Calculated properties

Compound; System; Method; Remark; Highest occupied level of the slab relative to the vacuum level before the reaction [eV]; Lowest unoccupied energy level of the starting slab with respect to vacuum [eV]
bare Si(100), with buckled dimers (p(2×2)); reaction H2O → OH* + H* (dissociative adsorption), 1.18 nm² cell; r²SCAN+rVV10; its k-points omit Γ, so the gap may be too wide; -5.35; -4.91